First-principles data

Calculations on BaHfO2S (P4/mmm) with RPBE yield an enthalpy of formation of -2.71 eV per atom. With GGA-PBEsol, we obtain for VMn2Al intermetallic (P42/mmc, #131) (remark: doubtful: it includes the strain energy of another functional's geometry) an enthalpy of formation of -0.28 eV per atom. With PBE+D2, we obtain for a 2D sheet of cadmium diiodide an E_vac − E_CBM of 3.76 eV. With GGA-PBEsol, we obtain for Ga6InAlN8 (gallium indium aluminum nitride) (P-42m, #111) (+1% biaxial strain parallel to (001), zero out-of-plane strain) a calculated E_gap of 1.44 eV. Calculations on a 2D sheet of HfSnSe4 (hafnium tin selenide) (at the lattice parameters of HfSnS4) with r²SCAN yield a DOS within ~0.2 eV of EF of 0.149 states/eV per atom. With MACE-MPA-0 (machine-learned potential), we obtain for shandite-type Pb2Ni3Se2 ((10-10)-plane biaxial strain: -0.75%) a strain-induced change in total energy of 0.498 meV atom⁻¹ and an average in-plane stress (tensile positive) of -0.553 GPa. With GGA-PBE, we obtain for YIn2GaN4 (yttrium indium gallium nitride) (Cm, #8) a D_calc of 5.939 g cm⁻³, a mean nearest-neighbour (NN) spacing of 2.088 Å, a lattice parameter along the a axis of 12.90 Å, a length of lattice vector b of 3.568 Å, a c lattice constant of 6.125 Å and a lattice parameter β (conventional cell) of 118.2 degrees. Calculations on Zn3HgS2Se2 (Cm, #8) with vdW-DF yield a CBM effective mass of 0.10 m₀. Calculations on PtSiCSn (P3m1, #156) with GGA-PBE yield an average volume per atom of 16.7 Å³ per atom. Calculations on TaNb2C3 (tantalum niobium carbide) (P-3m1, #164) with PET-MAD-S 1.6 (machine-learned potential) yield an average volume per atom of 11.3 Å³ per atom. Calculations on ordered HgTe0.5S0.5 (R-3m, #166) with PET-OMat-S (machine-learned potential) yield an arithmetic mean of the Voigt and Reuss shear moduli of 13.40 GPa, an E_VRH of 37.00 GPa, a C11 of 68.26 GPa, a C12 of 41.70 GPa, a C13 of 44.85 GPa and a C33 of 65.84 GPa. With GGA-PBE, we obtain for Y3Mn6Pb5 intermetallic (Immm, #71) a max. atomic spin moment ms of 2.840 μB.